Simulation summary

* (NF3)2·HF [C2]: r2SCAN+rVV10 ρ$_{calc}$ 2.13 g/cm3, energy above the convex hull of competing phases 38 meV atom⁻¹, cohesive energy 2.57 eV/atom
* ScYB$_{2}$N$_{4}$ [R-3m, #166]: r2SCAN ρ$_{calc}$ 3.39 g/cm3, energy above the convex hull of competing phases 178 meV atom⁻¹, cohesive energy 6.50 eV/atom